When tetragonal chromium nitride (CrN) (No. 139) is calculated with PBEsol+SOC, the density of states within about 0.4 eV of the Fermi level is 0.797 states/eV per atom, the largest spin moment on one atom is 2.127 μB and the largest orbital moment on one atom, in size is 0.031 μB. As measured, CrN (phase not stated) has an ordered moment of 2.36 μB (for Cr, 4.2 K, low-temperature distorted phase, neutron diffraction).
We ran r2SCAN+D3(BJ)-ATM on monoclinic ordered Al<sub>0.5</sub>Ga<sub>0.5</sub>O (No. 9) and found that its highest zone-centre vibration of the computed cell is 768.8 cm⁻¹ and its energy of mixing from GaO and AlO in the Imm2 structure is -54.95 meV/atom.
We ran r²SCAN on PbCdO2 (Pnma) (at 8 GPa) and found that its lowest optical phonon at the zone centre (negative if imaginary) is 35.58 cm⁻¹, its mean electronic relative permittivity is 6.666 and its long-wavelength refractive index (mean over directions) is 2.582.
When monoclinic KNaAg<sub>2</sub>C<sub>4</sub>N<sub>4</sub> (No. 10) (pressurized to 8 GPa) is calculated with PBE0, the volume is 14.7 Å³/atom.
We ran GGA-PBEsol on trigonal hafnium palladium oxide (HfPd<sub>2</sub>O<sub>6</sub>) (No. 162) and found that its elastic constant C13 is 178.8 GPa, its elastic constant C33 is 234.8 GPa, its elastic constant C44 is 137.7 GPa, its Poisson's ratio (Hill average) is 0.313, its longitudinal speed of sound in a polycrystal is 6.508 km/s and its transverse speed of sound in a polycrystal is 3.398 km/s.
When tetragonal Mn<sub>2</sub>FeAl intermetallic (No. 123) (at the lattice parameters of Mn<sub>2</sub>FeGa) is calculated with GGA-PBEsol, the net moment is 1.36 μB/atom.
When trigonal Ga<sub>2</sub>Al<sub>4</sub>N<sub>5</sub>P (No. 156) (ε<sub>biax</sub> = +2.25% in the (11-20) plane) is calculated with AM05, the density of states within about 0.4 eV of the Fermi level is 0.073 states/eV per atom.
When rhombohedral ordered Sr<sub>0.25</sub>Ca<sub>0.75</sub>S (No. 166) is calculated with SevenNet-0 (machine-learned potential), the volume is 24.4 Å³/atom.
We ran PBEsol+DMFT on Zr3Ti2NbN6 (P3m1) and found that its calculated band gap is 0.00 eV.
We ran GGA-PBEsol on rhombohedral Na<sub>2</sub>ScO<sub>6</sub>Cl (No. 148) and found that its energy of formation is -1.15 eV/atom.
When BaCaHg2Al2 (P-3m1) is calculated with GGA-PBEsol (remark: without LO-TO splitting), the top optical phonon is 256 cm-1.
When rock-salt InN (-2.4% biaxial strain in (110), no Poisson relaxation) is calculated with HSE, the calculated band gap is 1.41 eV. In the lab, unstrained InN (wurtzite, P63mc) shows a band gap of 0.7 eV (298 K, approximate).